First-principles data

formula & system & functional & remark & result \\
\hline
isolated slab with 6 metal-atom layers built from bulk ferroelectric Pca21 HfO$_2$ in the (001) orientation & polar axis c, 1×2 cell, with 3 × (F⁻ added on the positive face and O replaced by F on the negative face) per 52 Å² cell & r²SCAN+rVV10 & not checked against measurements; it may have no barrier to the lower form; only metastable & mean cation Bader charge in cation layer 1 (counted from the polarization's positive face) 2.65 e; mean cation Bader charge in cation layer 2 (counted from the polarization's positive face) 2.66 e; mean cation Bader charge in cation layer 3 (counted from the polarization's positive face) 2.66 e; mean cation Bader charge in cation layer 4 (counted from the polarization's positive face) 2.66 e; mean cation Bader charge in cation layer 5 (counted from the polarization's positive face) 2.65 e; mean cation Bader charge in cation layer 6 (counted from the polarization's positive face) 2.64 e \\
freestanding (001)-oriented nonpolar Pbcn Hf$_{0.5}$Zr$_{0.5}$O$_2$ thin film with a thickness of 6 cation layers & indexed on a 5.0 × 5.7 × 5.2 Å cell, Hf and Zr in alternate planes, with 2 H2O taken up on each face per 28 Å² cell & r²SCAN+rVV10 & not checked against measurements & mean cation Bader charge in cation layer 1 (counted from the surface, mean of both faces) 2.69 e; mean cation Bader charge in cation layer 2 (counted from the surface, mean of both faces) 2.68 e; mean cation Bader charge in cation layer 3 (counted from the surface, mean of both faces) 2.68 e \\
isolated slab with 5 metal-atom layers built from bulk ferroelectric Pca21 ZrO$_2$ in the (111) orientation & polar axis c, 1×2 cell, with 3 × (F⁻ added on the positive face and O replaced by F on the negative face) per 92 Å² cell & r²SCAN+rVV10 & not checked against measurements & mean cation Bader charge in cation layer 1 (counted from the polarization's positive face) 2.67 e; mean cation Bader charge in cation layer 2 (counted from the polarization's positive face) 2.68 e; mean cation Bader charge in cation layer 3 (counted from the polarization's positive face) 2.68 e; mean cation Bader charge in cation layer 4 (counted from the polarization's positive face) 2.68 e; mean cation Bader charge in cation layer 5 (counted from the polarization's positive face) 2.67 e \\